Computed values

formula  system  method  remark  log k (base 10, k in s⁻¹) for the surface reaction from the adsorbed state at 250 °C
SiOCH, modeled as methylated amorphous SiO<sub>2</sub> with 2.8 Si-CH<sub>3</sub> and 1.4 OH per nm²  reaction CF3COOH → O2CCF3* + H* (opening one of the surface's Si-O bonds), 10 Pa gas pressure, 1.45 nm² cell  transition-state theory on HSE06-D3(BJ)//r²SCAN+rVV10  r2SCAN+rVV10 missed its lab check on sticking probabilities; one patch of a glass that a learned potential made; the slab may have a lower form; with estimated vibrations  -4.0